hybrid DFT (HSE06) run on RbLiI2O6 (Pm, #6) finished: cell volume per atom = 20.6 Å³ per atom
DFT-PBEsol run on Sr2AlAu (Amm2, #38) (remark: without LO-TO splitting) finished: ω_max(Γ) = 271 cm⁻¹
MACE-MPA-0 (machine-learned potential) run on Ir3Zn (P4/mmm) finished: elastic constant C44 = 113.2 GPa, ν_VRH = 0.310, longitudinal wave speed cL in a polycrystal = 4.774 km s⁻¹, polycrystalline transverse sound velocity = 2.504 km s⁻¹, Debye temperature ΘD from the average sound velocity = 343.0 K
N12-SX run on ScAgSe2 (R3m, #160), +3% uniaxial strain along [0001], other dimensions held finished: calculated lowest direct band-gap energy E_dir = 2.146 eV
r2SCAN+D3(BJ)-ATM run on In2GaAl2Sb5 (R3m, #160) finished: calculated VBM–CBM gap = 0.28 eV
HSE06+D3(BJ) run on Zr2SnS5Se (P3m1) finished: calculated VBM–CBM gap = 1.19 eV
hybrid DFT (HSE06) run on RbYS2 (P6_3/mmc, #194) finished: lowest optical phonon frequency at Γ (imaginary shown as negative) = 45.18 cm⁻¹
rVV10 run on V4WCr (P4/mmm, #123) finished: N(E) within ~0.4 eV of EF = 1.192 states/eV per atom